{"compound": "LaScAl2O6", "space_group": "P21/c", "method": "SevenNet-0+D3(BJ) (machine-learned potential)", "Voigt–Reuss–Hill shear modulus [GPa]": 58.49, "modulus of elasticity (Hill average) [GPa]": 151.2}
{"compound": "HfWAg2S4", "space_group": "P3m1", "system": "at p = 1 GPa", "method": "DFT (PBE)", "theoretical band gap [eV]": 0.0}
{"compound": "YNbO4", "space_group": "P-4m2", "method": "SevenNet-l3i5 (machine-learned potential)", "min. optical phonon freq. at Γ (imag. as negative) [cm^-1]": -203.5}
{"compound": "Al2CoCu", "space_group": "P4/mmm", "system": "+2.4% axial strain along [110] at fixed cross-section", "method": "DFT-LDA", "min. optical phonon freq. at Γ (imag. as negative) [cm^-1]": 148.8}
{"compound": "PbAl2ZrO6", "space_group": "R32", "method": "DFT (r2SCAN)", "electron band mass [m₀]": 1.34}
{"compound": "ScGaGeSiO7", "space_group": "P1", "system": "(001) biaxial strain, ε = -2%", "method": "DFT (PBEsol)", "remark": "doubtful", "orientationally averaged effective hole mass (harmonic average) [m₀]": 1.705}
{"compound": "ordered Ge0.875Si0.125", "space_group": "P3m1", "system": "uniaxial [11-20] strain of -2.25%", "method": "DFT (PBEsol)", "remark": "without LO-TO splitting", "ω_max(Γ) [cm^-1]": 393}
{"compound": "Mg2ZnCl6", "space_group": "C2/m", "system": "(001) biaxial strain, ε = +2%", "method": "PBE+D3(BJ)", "unit-cell parameter a [Å]": 6.345, "b [Å]": 10.99, "length of lattice vector c [Å]": 6.146, "crystal density [g cm⁻³]": 2.696, "mean nearest-neighbor separation [Å]": 2.498, "d_min(Cl–first shell) [Å]": 2.491}